Crystal  Space group  Case  Theory  Result
MgBeZn2O4  I-42m  -  r2SCAN  electron effective mass m* 0.32 m_0
As4 Ga3 In3 P2  P3m1  -  r2SCAN  K0 67 GPa
Ba1 Ca1 Pb1 Se4 Sr1  P1  -  AM05  computed energy band gap 2.24 eV
potassium nickel cobalt hydride (K2NiCoH6)  P-3m1  -  HSE06  volume 12.6 Å³/atom
O4 Si1 Ti1  I41/a  uniaxial strain ∥ [110]: +3%  r2SCAN  computed energy band gap 2.73 eV
Cu3Co4Ni5  Pmm2  -  PBEsol  crystallographic density Dx 9.373 g/cm3; average nearest-neighbor distance 2.447 Å; lattice parameter a 3.456 Å; lattice parameter b 3.508 Å; cell parameter along the c axis 10.52 Å; average Cu-site bond length (12 nearest neighbors) 2.468 Å
magnesium titanium sulfide (Mg2TiS4)  P-3m1  -  MACE-MPA-0 (machine-learned potential)  heat of formation -1.27 eV per atom
rubidium ruthenium fluoride (Rb2RuF6)  P-3m1  in the Cs2RuF6 lattice  mBEEF  computed energy band gap 0.75 eV